crystal; method; remark; 0 K thermochemical threshold energy [eV]
the gas-phase dissociative ionization e⁻ + HfMeF → HfF + CH3⁺ + 2 e⁻; CCSD(T)//ωB97X-D3(BJ); "not checked against measurements; the spin-orbit correction may lower a closed shell slightly too much"; 12.74
gas-phase ion-pair formation e⁻ + InH2(iPr) → InH(iPr)⁺ + H⁻ + e⁻; r2SCAN-D4//ωB97X-D3(BJ); not checked against measurements; 8.28
dissociative ionization of gas-phase CF3I by electron impact to give CF3⁺ + I + 2e⁻; B2GP-PLYP-D3(BJ)//ωB97X-D3(BJ); this method's mean absolute error is over its lab check's limit; 11.24
gas-phase negative ion formation via e⁻ + IrH2Cl → IrH2 + Cl⁻; CCSD(T)//ωB97X-D3(BJ); not checked against measurements; -0.14